Calculated properties

We ran DFT (r2SCAN) on wurtzite aluminum nitride (P6$_3$mc, No. 186) (+1.5% shear strain between [0001] and [1-100]) and found that its lowest zone-center optical phonon frequency (negative if imaginary) is 249.7 1/cm, its isotropic average of the lattice thermal conductivity tensor at room temperature is 334.1 W m-1 K-1, its lattice contribution to the thermal conductivity normal to the c axis at room temperature is 348.0 W m-1 K-1, its c-axis lattice thermal conductivity at room temperature is 306.3 W m-1 K-1 and its mean κ$_{lat}$ of the monoisotopic crystal at room temperature is 334.5 W m-1 K-1. When unstrained AlN (P63mc) is measured, the thermal conductivity is 180 W/(m K) (ceramic, sintered) and the thermal conductivity is 250 W/(m K) (ceramic). When unstrained AlN (hexagonal, P63mc) is measured, the thermal conductivity is 285 W/(m K).